{"compound": "fluorinated alpha-Al2O3(0001), 10.2 F/nm²", "system": "top Al atom (originally bonded to 3 F and 3 O) carrying 3 acac (the surface has 3 F fewer), in a rebuilt form of the surface, 1.37 nm² cell", "method": "r2SCAN+rVV10", "remark": "a state may be metastable; crowded by its periodic images; the starting site has a lower form; the surface has many rebuilt forms, and lower ones may exist", "net Bader charge on the Al atom [e]": 2.61, "total Bader charge on the ligands [e]": -2.60, "displacement of the Al atom toward the vacuum [angstrom]": -0.07, "shortest surface bond of the Al atom [angstrom]": 1.86, "number of unbroken bonds between the Al atom and the surface": 3}
{"compound": "V_N at a (21-30) 180° domain wall in wurtzite AlN", "system": "an IDB* with a kink every 2½ cells, whose step moves those kinks, at -2% biaxial strain across the polar axis, charge +1, one defect per 81 Å² of wall", "method": "r2SCAN on r2SCAN+rVV10 geometries", "remark": "not checked against measurements; uncorrected for its images' field, which can attract the wall", "defect-to-DW binding energy (positive means attraction) [eV]": 0.274, "absolute energy difference between the two domains [eV]": 0.000}